DFT results

The (101) surface of YOsSi3 [I4mm] was studied in PBEsol, where its surface energy equals 1.60 J m⁻².

Within r2SCAN, the (10-11) surface plane of kagome Fe3Sn2 is found to have a work function Φ of 4.58 eV.